DFT results

Task: estimate the r²SCAN+rVV10 result for a surface Si atom (bonded to 3 O, and to C of the adsorbate; 1.7 Å below the adsorbate-free surface's top heavy atom) beside reacted GaMe (split into GaHO (with OH from the slab, with no bond to the surface) and CH3 (on Si)) on α-cristobalite SiO2(101) surface with 4.9 single silanol groups per nm² (areal coverage of 0.61 per square nanometer) (remark: other products may be lower).
Answer: shortest bond length Si-O 1.62 Å, longest bond length Si-O 1.63 Å and bond length Si-C (to the adsorbate) 1.84 Å